Simulation summary

| crystal | space group | system | theory | V/N [Å3/atom] |
|---|---|---|---|---|
| Ti4Ag4SiC2 | P63/mmc | no spin | DFT (r2SCAN) | 15 |
| BrS2ScSn | Pnma, orthorhombic | - | r2SCAN+rVV10 | 25 |
| CsMnSe2 | C2/c, monoclinic | - | r2SCAN+rVV10 | 32 |
| F48MgPt8Sr7 | R-3, rhombohedral | - | r2SCAN0 | 16 |
| HgInNaTe5Zn2 | P212121, orthorhombic | - | r2SCAN+rVV10 | 31 |
| Mg2ZnF6 | P42/mnm | - | DFT (r2SCAN) | 11 |
| GaLa4Te3 | Pm-3m, cubic | - | r2SCAN+rVV10 | 33 |
| B16Co15Cu | Pm, monoclinic | - | DFT (r2SCAN) | 8 |
| Fe4Ge13Sm3 | Pm-3n, cubic | ISPIN = 1 | DFT (r2SCAN) | 17 |
| CoNPt | P4/mmm, tetragonal | - | DFT (r2SCAN) | 12 |
| B2MoO6 | C2, monoclinic | - | DFT (r2SCAN) | 13 |
| Ca3Cl2Cu3O6Y | I4mm, tetragonal | - | r2SCAN+rVV10 | 14 |
| ordered Ba0.5Sr0.5F2 | P4/mmm, tetragonal | - | DFT (r2SCAN) | 18 |
| Hf3SnO8 | C2/c | - | DFT (r2SCAN) | 12 |
| S29Ta14 | P1, triclinic | - | r2SCAN+rVV10 | 20 |
| C2PbZr3 MAX phase | - | - | DFT (r2SCAN) | 17 |